First-principles data

| Formula | System | Method | Remark | Result |
|---|---|---|---|---|
| CH<sub>3</sub>CH<sub>2</sub>I* dissociation to C<sub>2</sub>H<sub>5</sub>* + I* at the (111) surface of rhodium | - | rev-vdW-DF2 | this method missed its lab check | forward barrier E<sub>a</sub>,fwd, referenced to the adsorbed reactant 0.39 eV; transition-state energy referenced to the vapour-phase reactant -0.95 eV |
| a-InGaZnO<sub>4</sub> obtained at a quenching rate of 270 K ps⁻¹ | O atom (neighbours Ga at 1.83 Å (which has 4 O), In at 2.10 Å (4 O), In at 2.19 Å (4 O); 2.53 Å from the defect) at interstitial H (charge -1; as H on metal; nearest metals Ga at 1.7 Å, In at 2.0 Å, In at 2.7 Å, Ga at 3.1 Å and Ga at 3.1 Å) | LAK ΔSCF on r2SCAN geometries | not checked against measurements; a learned potential made the glass; usually not the lowest form at this charge; without the cell's charged background, about 0.2 eV higher per unit of positive charge | O 1s XPS binding energy shift vs. the mean over O atoms in the defect-free film 0.05 eV |
| amorphous Ta<sub>2</sub>O<sub>5</sub> with 4.7 OH/nm² | reaction O-H* + MoCl5 → O-MoCl4* + HCl at a full inhibitor layer of (dimethylamino)trimethylsilane (bound by SiMe3(NMe2) + H* → SiC3H9* + C2H7N; 3.9 per nm²), 1.27 nm² periodic slab, gas held at 10 Pa | transition-state theory on r2SCAN+rVV10 | not checked against measurements; a surface atom is drawn up, over an unknown barrier; from a constrained structure, not a true saddle; one patch of a glass that a learned potential made; the final products' energy is unknown; the slab has a lower form; with estimated vibrations | log₁₀ of the net reaction rate per surface site (s⁻¹) at 250 °C, side reactions ignored -36.1; log₁₀ of the net reaction rate per surface site (s⁻¹) at 400 °C, side reactions ignored -28.2; log₁₀ of the net reaction rate per surface site (s⁻¹) at 550 °C, side reactions ignored -23.1 |
| wurtzite Al0.67Sc0.33N with In on 8.33% of the cation sites | stress-free, one quasi-random Al28Sc16In4N48 cell | LDA | the same calculation in r2SCAN+rVV10 missed its lab check | kt2 (electromechanical coupling) 22.3 % |
| amorphous InGaZnO_x (In/Ga/Zn molar ratio 2/1/2) | In atom (bonded to 6 O at 2.01 to 2.48 Å), defect-free, melt-quenched sample 4 | LAK on r2SCAN geometries | such values missed their lab check, which had only other elements; a learned potential made the glass | QCC C_Q for In-115 -369 MHz |
| M-phase (P21/c) ZrO<sub>2</sub> (001) film with 6 layers of metal ions and vacuum on both sides | 1 NH<sub>3</sub> adsorbed on each surface per 27 Å² cell | HSE06 on r2SCAN+rVV10 geometries | not checked against measurements; sensitive to the arrangement of H; the k-mesh can miss a band edge | electron affinity from the bulk CBM, averaged over both surfaces 1.99 eV |
| wurtzite AlN with Mg on 8.33% of the cation sites and Zr on 8.33% of the cation sites | stress-free, one quasi-random Al40Mg4Zr4N48 cell, single domain | LDA | not checked against measurements | C11 345 GPa; C12 146 GPa; C13 122 GPa; C33 288 GPa; C44 102 GPa |
| gas-phase reaction Si(NH2)3(NMe2) → Si(NH2)2(NMe2) + NH2 | - | ωB97M-V//PBE0-D3(BJ) | not checked against measurements | BDE at 298 K 478.1 kJ mol⁻¹; G(products) − G(reactants) at 298 K and 1 bar 422 kJ mol⁻¹; G(products) − G(reactants) at 500 K and 1 bar 384 kJ mol⁻¹; G(products) − G(reactants) at 700 K and 1 bar 348 kJ mol⁻¹ |